## bismuth zinc sulfide (Bi2ZnS4) [Fd-3m]
hybrid DFT (HSE06) results
calculated least direct gap: 1.98 eV

## intermetallic V6WRu [I4/mmm]
DFT (r2SCAN) results
density: 9.09 g/cm³
energy above competing phases: 18 meV/atom
cohesive energy: 5.48 eV/atom
states at Fermi level: 0.78 per eV per atom

## intermetallic HfTi2Ir5 [Cmmm]
OFR2 results
density: 17.00 g/cm³
states at Fermi level: 0.51 per eV per atom

## NbZnAl2 [I4/mmm]
DFT (r2SCAN) results
formation energy: -0.3 eV/atom

## rubidium aluminum titanium oxide (RbAlTiO4) [P63]
r2SCAN+rVV10 results
bulk modulus: 50 GPa

## intermetallic BaPtAu2Ga4 (1 0 1) surface [P4/mmm]
DFT (PBEsol) results
work function: 3.1 eV

## BaSrZrNbO6 [R-3], neutral Zr vacancy, Zr-rich
DFT (r2SCAN) results
formation energy: 0.5 eV

## face-centered cubic Ni, H_i
DFT (r2SCAN) results
binding energy of one added H atom: -0.24 eV
volume that one added H atom takes up: 2.1 Å³
change of the cell's net moment with one H atom added: -0.46 μB
net moment lost on adding one H atom: 0.46 μB

## calcium vanadium oxide (Ca3VO4) [R-3m]
r2SCAN+U results
bulk modulus: 132 GPa

## tetragonal rutile O2Sn
DFT (r2SCAN) results
formation energy: -1.9 eV/atom
expt.: formation enthalpy = -577.63 kJ/mol (tetragonal, 298 K)

## hafnium titanium nitride (Hf5Ti2N8) [Immm], compare: mixture
PBEsol against the same mixture relaxed again results
energy in PBEsol above the mixture of its competing phases: 23 meV per atom

## platinum germanide (Pt11Ge6) [Amm2], V_Pt[0]
DFT (PBEsol) results
change of the net moment by a vacancy: 0.00 μB

## CsS3Se3 [P1]
hybrid DFT (HSE06) results
calculated band gap: 2.0 eV

## La3Al5O12 [Ia-3d]
hybrid DFT (HSE06) results
formation energy: -3.3 eV/atom

## Na5SbSe8W (1 0 1) surface [P-4]
r2SCAN+rVV10 results
surface energy: 0.3 J/m2

## Be2CGeN4 [I-4]
DFT (r2SCAN) results
shear modulus: 203 GPa
Young's modulus: 482 GPa

## Ba2HfO12Sr2Zr3 [Pm]
hybrid DFT (HSE06) results
calculated band gap with spin-orbit coupling: 5.07 eV

## Ca3Cu12SnO16 [C2/m]
hybrid DFT (HSE06) results
remark: the magnetic order is undecided
largest atomic moment: 0.68 μB
magnetisation: 0.07 T

## AsB2BiO6 (0 1 1) surface [P1]
DFT (r2SCAN) results
surface energy: 0.6 J/m2

## strontium aluminum tantalum oxide (SrAlTaO5) [C2/c]
DFT (r2SCAN) results
formation energy: -3.3 eV/atom

## ordered AlSb0.5As0.5 [I-42d]
r2SCAN+rVV10 results
bulk modulus: 66 GPa

## intermetallic Hf2NbOs4Ga [P4/mmm]
DFT (r2SCAN) results
bulk modulus: 253 GPa

## kesterite Cu2SiTe4Zn
hybrid DFT (HSE06) results
net magnetic moment: 0.0 μB/atom

## Cu2GePbS4 [P3121]
hybrid DFT (HSE06) results
volume: 21 Å³/atom